DFT results

Crystal & Symmetry & System & Method & Calculated band gap [eV] & measured \\
\hline
Sc$_3$HfN$_4$ & No. 65 & - & HSE06 & 0.00 & - \\
PbClBr & No. 129 & - & HSE06 & 3.71 & - \\
CaGeSi & Imma & - & HSE06 & 0.00 & - \\
Ra$_4$SO$_3$ & No. 12 & - & HISS & 2.68 & - \\
La$_3$Ni$_2$Au & No. 123 & - & HISS & 0.00 & - \\
Y$_2$IrSi$_2$ & No. 127 & - & HSE06 & 0.00 & - \\
2H-TaSe2 & P63/mmc & - & HSE06+D3(BJ) & 0.00 & band gap 0 eV (2H, a metal, no gap) \\
Rb$_2$HOBr & No. 11 & -0.5% [001] uniaxial strain & GGA-PBEsol & 3.43 & - \\